Task: estimate the harmonic transition-state theory on RPBE//rev-vdW-DF2 result for the reaction Ni(CH2CHCH2)2* → Ni(CH2CHCH2)* + CH2CHCH2* on Ni-terminated δ-Ni2Si(100) (axes b < a < c) precovered with 5.7 Cl per nm² (supercell area of 1.05 nm²) (remark: the saddle has no imaginary mode on a rigid slab; close to its periodic image, so may depend on the cell's size; may be too fast, as any rise to the separated fragments isn't counted).
Answer: decadic logarithm of the reactive sticking coefficient at 300 °C in the absence of blocking by the layer -18.0

Task: estimate the harmonic transition-state theory on RPBE//rev-vdW-DF2 result for the reaction TiCpCl3* → Ti(cyclo[CCHCHCHCH])Cl3* + H* on Al-terminated Al3Ti(110) precovered with 8.6 Cl per nm² (supercell area of 1.4 nm²) (remark: the surface itself rearranges; the layer rearranges into a higher form than its reference, and a lower one may exist; may include a further rebuilding of the surface; the layer is metastable; may be too fast, as any rise to the separated fragments isn't counted).
Answer: decadic logarithm of the reactive sticking coefficient at 300 °C in the absence of blocking by the layer -37.3

Q: What does harmonic transition-state theory on r2SCAN+rVV10//rev-vdW-DF2 give for the reaction Si2Cl6* → 2 SiCl3* on Si-terminated TaSi2(10-12) precovered with 7.9 Cl per nm² (1.53 nm² cell) (remark: the same calculation in rev-vdW-DF2 missed its lab check on clean surfaces' barriers; the barrier may be too high, as the path starts above the reactants' lowest state; the surface itself rearranges; counts from the reactant's rearranged layer; the top may be too high, as its layer is in a higher form than the reactant's; may include a further rebuilding of the surface; DFT didn't follow the whole path; may be too fast, as any rise to the separated fragments isn't counted)?
A: The decadic logarithm of the reactive sticking coefficient at 300 °C in the absence of blocking by the layer is -28.2.

Q: What does harmonic transition-state theory on optB88-vdW//rev-vdW-DF2 give for RhF6* → RhF5* + F* on Rh(111) precovered with 6.0 CH3/nm² (supercell area of 1.01 nm²) (remark: the same calculation in rev-vdW-DF2 missed its lab check on clean surfaces' barriers; the search may have missed a lower arrangement of the layer; any barrier to entering the layer is left out; may be too fast, as any rise to the separated fragments isn't counted)?
A: The decadic logarithm of the reactive sticking coefficient at 300 °C in the absence of blocking by the layer is 0.0.